DFT results

1. (001)-oriented C₁₃H₁₀CdFNO₅ surface (space group P1̄), top layer H, then CHF, 2 C and 2 C, from the bulk band edges: r2SCAN+rVV10 ionization potential 6.21 eV